## C8H6O4 (P-1)
r²SCAN + SOC results
r2SCAN gap with SOC: 2.82 eV